Simulation summary

* a free-standing (100) film of 8 cation layers cut from rock salt (Fm-3m) MgO, 2×2 cell, with 4 HF taken up on each face per 35 Å² cell: r2SCAN+rVV10 (remark: not checked against measurements) mean bond length in cation layer 1 (counted from the surface, mean of both faces) 2.009 Å, mean bond length in cation layer 2 (counted from the surface, mean of both faces) 2.096 Å, mean bond length in cation layer 3 (counted from the surface, mean of both faces) 2.095 Å, mean bond length in cation layer 4 (counted from the surface, mean of both faces) 2.094 Å
* (0001) slab in vacuum with 6 cation layers cleaved from bulk wurtzite GaN (space group P6_3mc), 2×2, +1 N³⁻ on the positive face and −1 N³⁻ on the negative face, per 35 Å² cell: r2SCAN+rVV10 (remark: not checked against measurements) mean bond length in cation layer 1 (counted from the polarization's positive face) 1.965 Å, mean bond length in cation layer 2 (counted from the polarization's positive face) 1.952 Å, mean bond length in cation layer 3 (counted from the polarization's positive face) 1.948 Å, mean bond length in cation layer 4 (counted from the polarization's positive face) 1.947 Å, mean bond length in cation layer 5 (counted from the polarization's positive face) 1.944 Å, mean bond length in cation layer 6 (counted from the polarization's positive face) 1.884 Å